DFT results

the aqueous cleavage of the Si-O bond of SiF3-OSi(OH)F2 (a cluster model of SiO2) by H3PO4, 3 further explicit waters, etchant at 1 mol/L, associative path / ωB97M-V/C-PCM//B3LYP-D4 (remark: this method missed its lab check; the vibrations don't confirm a saddle) / Gibbs free energy of the first transition state (Si-O bond formation and H transfer) relative to the separated reactants at 25 °C 38.7 kJ/mol
aqueous-phase reaction of OH⁻ with SiH(SiH3)F-SiH3 (Si cluster model) that breaks the Si-Si bond, 3 further explicit waters, etchant at 1 mol/L, associative path / DLPNO-CCSD(T)/CBS//B3LYP-D4 plus ωB97M-V/SMD solvation (remark: this method missed its lab check; in ωB97M-V/SMD it lies below a neighboring minimum, so is no barrier from that side) / free energy of TS1 with respect to the isolated reactants at 25 °C (Si–O formation with 2 H transfers) 39.2 kJ/mol / ΔG‡ for H transfer via TS3 measured from the separated reactants at 25 °C -2.0 kJ/mol
rupture of the Si–N linkage upon HF2⁻ attack on SiF3–NHSiH3 (a molecular model of silicon nitride) in aqueous media, 3 further explicit waters, etchant at 1 mol/L, associative path / LC-ωPBE-D3(BJ)/SMD//B3LYP-D4 (remark: this method missed its lab check; the vibrations don't confirm a saddle) / ΔG‡(TS1) vs. separated reactants (Si–F formation, 25 °C) 27.5 kJ/mol
the aqueous cleavage of the Si-Si bond of Si(OSiH3)(SiH3)(OH)-SiH3 (a cluster model of silicon with oxygen) by HF, 3 further explicit waters, etchant at 1 mol/L, associative path / r2SCAN-D4/SMD//B3LYP-D4 (remark: this method missed its lab check; in ωB97M-V/SMD it lies below a neighboring minimum, so is no barrier from that side) / free energy of TS1 with respect to the isolated reactants at 25 °C (Si–F formation with 2 H transfers) 39.3 kJ/mol
H2NCH2CH2NH2-assisted aqueous reaction SiF3-NHSiH3 + H2O (Si–N cleavage, silicon nitride cluster model), 3 further explicit waters, etchant at 1 mol/L, associative path / r2SCAN-D4/SMD//B3LYP-D4 (remark: this method missed its lab check; no saddle was found, so a constrained structure stands in for it; in ωB97M-V/SMD it lies below a neighboring minimum, so is no barrier from that side) / ΔG‡(TS1) vs. separated reactants (Si–O formation, 25 °C) 19.9 kJ/mol
cleavage of the Ge–H bond in the germanium cluster model Ge(GeH3)2F–H by HF in aqueous solution, 3 further explicit waters, etchant at 1 mol/L, associative path / LC-ωPBE-D3(BJ)/SMD//B3LYP-D4 (remark: this method missed its lab check; in ωB97M-V/SMD it lies below a neighboring minimum, so is no barrier from that side) / free energy of TS1 with respect to the isolated reactants at 25 °C (Ge–F formation with 2 H transfers) 42.5 kJ/mol
wet-etch step in which aqueous HF2⁻ cleaves the Ge-H bond of the Ge cluster model Ge(GeH3)2(OH)-H, 3 further explicit waters, etchant at 1 mol/L, associative path / ωB97M-V/C-PCM//B3LYP-D4 (remark: this method missed its lab check; no saddle was found, so a constrained structure stands in for it) / ΔG‡(TS1) vs. separated reactants (Ge–F formation, 25 °C) 63.6 kJ/mol
aqueous Ga-N scission with H3PO4 as the etching species (Ga(OH)2(H2O)-NHGa(OH)2(H2O) cluster for GaN), 3 further explicit waters, etchant at 1 mol/L, a path on which the metal first binds the new group / r2SCAN-D4/SMD//B3LYP-D4 (remark: this method missed its lab check; no saddle was found, so a constrained structure stands in for it; includes the metal's uptake of water; the metal may hold too few waters; forms with a further bridge, which can be much lower, were left out) / ΔG‡(TS1) vs. separated reactants (Ga–O formation, 25 °C) -18.2 kJ/mol
Ge–Si bond cleavage in Ge(SiH3)2(OH)-SiH3 (a cluster model of SiGe) by F⁻ in aqueous solution, 3 further explicit waters, etchant at 1 mol/L, associative path / ωB97M-V/SMD//B3LYP-D4 (remark: this method missed its lab check; no saddle was found, so a constrained structure stands in for it) / ΔG‡(TS1) vs. separated reactants (Ge–F formation, 25 °C) 63.9 kJ/mol
the aqueous cleavage of the Ge-H bond of GeH(GeH3)F-H (a cluster model of germanium) by HF, 3 further explicit waters, etchant at 1 mol/L, associative path / ωB97M-V/C-PCM//B3LYP-D4 (remark: this method missed its lab check; in ωB97M-V/SMD it lies below a neighboring minimum, so is no barrier from that side) / free energy of TS1 with respect to the isolated reactants at 25 °C (Ge–F formation with 2 H transfers) 52.5 kJ/mol
aqueous cleavage of the Si-H bond of Si(OSiH3)(SiH3)2-H (a cluster model of silicon's native oxide) by water, 3 further explicit waters, in pure water, associative path / r2SCAN-D4/SMD//B3LYP-D4 (remark: this method missed its lab check; in ωB97M-V/SMD it lies below a neighboring minimum, so is no barrier from that side) / free energy of TS1 with respect to the isolated reactants at 25 °C (Si–O formation with 2 H transfers) 80.2 kJ/mol
aqueous Si-Br scission on post-halogen-etch Si (Si(SiH3)3-Br cluster) with F⁻ as the attacking species, 3 further explicit waters, etchant at 1 mol/L, associative path / PBE0-D3(BJ)/SMD//B3LYP-D4 (remark: this method missed its lab check; no saddle was found, so a constrained structure stands in for it; in ωB97M-V/SMD it lies below a neighboring minimum, so is no barrier from that side) / ΔG‡(TS1) vs. separated reactants (Si–F formation, 25 °C) 39.7 kJ/mol
reaction of H3PO4 with the hafnium silicate model compound HfF3-OSi(OH)3 to break the Hf–O bond under aqueous conditions, 3 further explicit waters, etchant at 1 mol/L, a path on which the metal first binds the new group / PBE0-D3(BJ)/SMD//B3LYP-D4 (remark: this method missed its lab check; no saddle was found, so a constrained structure stands in for it; includes the metal's uptake of water; the metal may hold too few waters; forms with a further bridge, which can be much lower, were left out) / ΔG‡(TS1) vs. separated reactants (Hf–O formation, 25 °C) -29.6 kJ/mol / G_rel of the 4th TS (Hf–O bond-breaking step, 25 °C, separated reactants as reference) -36.6 kJ/mol
aqueous cleavage of the Si-O bond of Si(CH3)3-OSiH3 (a cluster model of a low-k organosilicate) by H2O2 (keeping its O-O bond), 3 further explicit waters, etchant at 1 mol/L, associative path / r2SCAN-D4/SMD//B3LYP-D4 (remark: this method missed its lab check; in ωB97M-V/SMD it lies below a neighboring minimum, so is no barrier from that side) / free energy of TS1 with respect to the isolated reactants at 25 °C (Si–O formation with 2 H transfers) 121.5 kJ/mol / ΔG_TS2 (Si-O breaking + 2 H transfers, T = 25 °C, relative to the free reactants) 119.0 kJ/mol
the aqueous cleavage of the Si-O bond of Si(OSiH3)F2-OSiH3 (a cluster model of SiO2) by H2O2 (keeping its O-O bond), 3 further explicit waters, etchant at 1 mol/L, associative path / ωB97M-V/SMD//B3LYP-D4 (remark: this method missed its lab check; in ωB97M-V/SMD it lies below a neighboring minimum, so is no barrier from that side) / Gibbs free energy of the first transition state (Si-O bond formation and H transfer) relative to the separated reactants at 25 °C 52.2 kJ/mol
reaction Si(OH)3-OHf(OH)3 + HF + H3O⁺ (aqueous Si–O cleavage, Hf silicate cluster model), 3 further explicit waters, etchant at 1 mol/L, its parts already together, associative path / ωB97M-V/C-PCM//B3LYP-D4 (remark: this method missed its lab check; a structure keeps a stray imaginary mode; includes the metal's uptake of water; the metal may hold too few waters; forms with a further bridge, which can be much lower, were left out) / Gibbs free energy of the first transition state (Si-F bond formation and H transfer) relative to the separated reactants at 25 °C -66.8 kJ/mol
Si–O bond cleavage in SiF3-OSi(OH)2F (a cluster model of SiO2) by F⁻ in aqueous solution, 3 further explicit waters, etchant at 1 mol/L, associative path / PBE0-D3(BJ)/SMD//B3LYP-D4 (remark: this method missed its lab check; no saddle was found, so a constrained structure stands in for it; in ωB97M-V/SMD it lies below a neighboring minimum, so is no barrier from that side) / ΔG‡(TS1) vs. separated reactants (Si–F formation, 25 °C) 1.1 kJ/mol
the aqueous cleavage of the Si-N bond of SiF3-N(SiH3)2 (a cluster model of silicon nitride) by H2SO4, 3 further explicit waters, etchant at 1 mol/L, its parts already together, associative path / r2SCAN-D4/SMD//B3LYP-D4 (remark: this method missed its lab check; no saddle was found, so a constrained structure stands in for it) / ΔG‡(TS1) vs. separated reactants (Si–O formation, 25 °C) 51.0 kJ/mol
H3PO4-aided reaction of Si(NH2)F2-N(SiH3)2 (SiN cluster model) with liquid water to break the Si-N bond, 3 further explicit waters, etchant at 1 mol/L, associative path / ωB97M-V/SMD//B3LYP-D4 (remark: this method missed its lab check; in ωB97M-V/SMD it lies below a neighboring minimum, so is no barrier from that side) / ΔG‡(TS1) vs. separated reactants (Si–O formation, 25 °C) 32.6 kJ/mol / ΔG‡(TS2, H transfer) measured from the separated reactants at 25 °C 10.8 kJ/mol
the aqueous oxidation of the Si-H bond of Si(OSiH3)(SiH3)2-H (a cluster model of silicon's native oxide) by HO2⁻, 3 further explicit waters, etchant at 1 mol/L, multistep oxidation / PBE0-D3(BJ)/SMD//B3LYP-D4 (remark: this method missed its lab check; no saddle was found, so a constrained structure stands in for it) / ΔG‡(TS1) vs. separated reactants (Si–O formation, 25 °C) 28.5 kJ/mol
oxidation of the Si-Ge bond in the SiGe cluster model SiH(GeH3)(OH)-GeH3 by aqueous peracetic acid, 3 further explicit waters, etchant at 1 mol/L, multistep oxidation / LC-ωPBE-D3(BJ)/SMD//B3LYP-D4 (remark: this method missed its lab check; in ωB97M-V/SMD it lies below a neighboring minimum, so is no barrier from that side) / free energy of TS1 with respect to the isolated reactants at 25 °C (Si–O formation with 2 H transfers) 67.3 kJ/mol / ΔG(TS2, 2 H transfers) vs. separated reactants at 25 °C 66.3 kJ/mol
the aqueous cleavage of the Si-O bond of SiF3-OSi(OSiH3)3 (a cluster model of SiO2) by H3PO4, 3 further explicit waters, etchant at 1 mol/L, associative path / ωB97M-V/SMD//B3LYP-D4 (remark: this method missed its lab check; in ωB97M-V/SMD it lies below a neighboring minimum, so is no barrier from that side) / ΔG‡(TS1) vs. separated reactants (Si–O formation, 25 °C) 18.0 kJ/mol / ΔG‡(TS2, H transfer) measured from the separated reactants at 25 °C 34.2 kJ/mol
Si–O bond cleavage in Si(NHSiH3)(OSiH3)(OH)-OSiH3 (silicon oxynitride cluster model) by H2O in aqueous solution, 3 further explicit waters, in pure water, associative path / ωB97M-V/SMD//B3LYP-D4 (remark: this method missed its lab check; in ωB97M-V/SMD it lies below a neighboring minimum, so is no barrier from that side) / ΔG‡(TS1) vs. separated reactants (Si–O formation, 25 °C) 45.6 kJ/mol / ΔG‡(TS2, H transfer) measured from the separated reactants at 25 °C 78.0 kJ/mol / ΔG‡ for H transfer via TS3 measured from the separated reactants at 25 °C 79.0 kJ/mol / G_rel of the 4th TS (Si–O bond-breaking step, 25 °C, separated reactants as reference) 71.9 kJ/mol
aqueous cleavage of the Si-N bond of SiF3-NHSiH3 (a cluster model of silicon nitride) by NH2OH (by its O), 3 further explicit waters, etchant at 1 mol/L, associative path / r2SCAN-D4/SMD//B3LYP-D4 (remark: this method missed its lab check; no saddle was found, so a constrained structure stands in for it) / ΔG‡(TS1) vs. separated reactants (Si–O formation, 25 °C) 23.2 kJ/mol